First-principles data

Formula & Symmetry & System & Theory & Remark & Highest phonon wavenumber at q = 0 (without LO–TO splitting) [cm^-1] & observed \\
\hline
thallium lithium iodide (TlLiI₂) & P4/mmm, tetragonal & - & MACE-MPA-0 (machine-learned potential) & without LO-TO splitting & 152 & - \\
rutile TiO₂ & P4₂/mnm, tetragonal & -1% [001] uniaxial strain & MACE-MPA-0 (machine-learned potential) & without LO-TO splitting & 761 & unstrained TiO2 (rutile, P42/mnm): highest zone-centre phonon 826 cm⁻¹ (single crystal, B2g mode) \\